DFT results

B-doped Σ5 (210)[001] symmetric tilt grain boundary in fcc Cu, interstitial solute, areal density 1.17 nm⁻² by r²SCAN → shortest B–Cu interatomic distance 2.09 Å, net Bader charge of the B solute atom -0.35 e, Δδn (normal expansion, relative to clean GB) 0.07 Å